DFT results

(100) silicon with a 2×1 dimer reconstruction and every dimer atom singly Cl-terminated, etch step (*Si)2(*SiCl)SiCl + MeOH(g) → (*Si)2(*SiCl)Si(OCH3) + HCl(g) (MeOH replacing Cl), supercell cross-section 1.18 nm²
functional: r2SCAN+rVV10
remark: this method missed its lab check on barriers
activation barrier (from the adsorbed state): 0.58 eV
transition-state energy (relative to the separated reactants): 0.38 eV
reverse barrier (from the adsorbed products): 0.35 eV
overall barrier (largest rise from any state to a later one, desorption included): 0.58 eV

hydroxylated (101) surface of α-cristobalite SiO₂ with 4.9 single silanol groups nm⁻², etch step (*O)2SiF2 + HCl(g) → (*O)SiClF2 + *OH (HCl breaking the Si-O back bond; once the site has reacted with 1 HF), 1.63 nm^2 surface supercell
functional: rev-vdW-DF2//r2SCAN+rVV10
remark: r2SCAN+rVV10 missed its lab check on barriers
activation barrier (from the adsorbed state): 1.59 eV
transition-state energy (relative to the separated reactants): 1.11 eV
reverse barrier: 0.89 eV

otherwise H-covered Si(001)-2×1, reaction BCl3(g) → BCl2* + Cl* (dissociative adsorption) at the two atoms of one dimer (bare Ge and bare Ge), 2.36 nm² cell
functional: r2SCAN+rVV10
remark: this method missed its lab check on barriers; no saddle was found
activation barrier (from the start of the path): 0.00 eV

β-Si3N4(0001) with 6.0 OH and 6.0 NH per nm², reaction O-H* + SiMe2(NMe2)2 → O-SiMe2(NMe2)* + HNMe2 (SiMe2(NMe2)2 = bis(dimethylamino)dimethylsilane), 1.50 nm² cell
functional: optB88-vdW//r2SCAN+rVV10
remark: r2SCAN+rVV10 missed its lab check on barriers; a lower path may exist; the slab has a lower form
activation barrier (from the adsorbed state): 0.78 eV
transition-state energy (relative to the separated reactants): -0.36 eV